Simulation summary

## clean (110) surface of RuAl, surface Ru atom (bonded to 6 Al and 4 Ru, and to 2 C of the adsorbate; 0.2 Å above the adsorbate-free surface's top heavy atom) beside intact adsorbed tricarbonyl(1,3-cyclohexadiene)ruthenium, θ = 1.00 nm⁻²
r²SCAN ΔSCF on r²SCAN+rVV10 geometries results
remark: its lab check passed, but had no case like this
Ru 3d5/2 chemical shift referenced to the substrate's own Ru 3d5/2 line: 0.58 eV
Ru 3d5/2 core-level shift excluding final-state screening, relative to the same line of the substrate: 0.50 eV
final-state component of the Ru 3d5/2 CLS (referenced to the substrate line): 0.08 eV